Calculated properties

cubic double perovskite Cs₂InSbBr₆ was studied in PBEsol (remark: doubtful), where its longitudinal wave speed cL in a polycrystal equals 2.573 km/s, its vt (polycrystal) equals 1.292 km/s and its Debye temperature derived from elastic moduli equals 128.2 K.

PtNi₆CuAl₈ (space group Pmmm, no. 47) (uniaxially strained by -1.5% along [001]) was studied in LDA, where its longest Ni bond length in the first coordination shell equals 2.474 Å and its average transverse strain equals 0.639 %.

Within PBEsol, a sheet of Sb4S3SeTe2 (+1% uniaxial strain along a shortest lattice vector) is found to have a ΔE vs. the undeformed cell of 0.570 meV atom⁻¹ and a uniaxial stress as force per unit width (positive for tension) of 0.653 N/m.

Within PBE, Be₂Tm₂Cr₅B₂ (space group C2/m, no. 12) is found to have an E_form of 0.09 eV per atom.

Within PBE, Rh₃Al₄ (space group I4/mmm, no. 139) is found to have a V/N of 15.0 Å³/atom.

cinnabar (mercuric sulfide) (space group P3₂21, no. 154) (under biaxial strain of -3% in the (0001) plane) was studied in LDA, where its directionally averaged hole effective mass (harmonic mean) equals 0.545 m0, its ΔE vs. the undeformed cell equals 8.104 meV atom⁻¹ and its mean in-plane stress σ∥ (positive = tensile) equals -1.918 GPa.

Within vdW-DF-cx, TiGeO₄ (space group Pnc2, no. 30) is found to have a conduction-band effective mass of 1.41 m0.

Within PET-OMat-S (machine-learned potential), RuPtPd₄Si₆ (space group I4̄2m, no. 121) is found to have an E_form of -0.20 eV per atom.

D03 triiron silicide was studied in PBEsol, where its a equals 5.532 Å, its ρ_calc equals 7.676 g/cm³ and its ⟨dNN⟩ equals 2.395 Å. Experimentally, it has a = 5.64 Å and a density of 7.181 g/cm³ (X-ray).

Hf2RuSiO8 (space group P-4m2) (at 1.5 GPa) was studied in PBE, where its V/N equals 10.1 Å³/atom.

Within r2SCAN, MoSiC₂ (space group P3m1, no. 156) (uniaxial strain ∥ [0001]: +3%, transverse dimensions constant) is found to have a DOS near EF (about ±0.2 eV) of 0.277 states/eV per atom, an average Fermi velocity of 3.807 10⁵ m/s, a ΔE vs. the undeformed cell of 14.43 meV atom⁻¹ and a σ (uniaxial, tension positive) of 12.71 GPa.

FeTi₂S₂Se₂ (space group C2/m, no. 12) (at 20 gigapascals) was studied in GFN1-xTB (tight binding) (remark: doubtful: it relaxed to a cell whose proportions differ from the given one's by over 8%), where its DOS near EF (about ±0.2 eV) equals 1.429 states/eV per atom.

Na₂SnCAsO₇ (space group P2₁/m, no. 11) was studied in LDA, where its calculated electronic band gap equals 0.00 eV.

TiGe₂TaO₆ (space group P4/mmm, no. 123) was studied in LAK, where its calculated electronic band gap equals 0.00 eV.

YScLa₂O₆ (space group P3̄m1, no. 164) was studied in PBE, where its calculated electronic band gap equals 1.92 eV.

Within HSEsol, calcium hafnate (space group Pm3̄m, no. 221) (keeping the CaTiO₃ lattice) is found to have a calculated Eg^dir of 5.519 eV.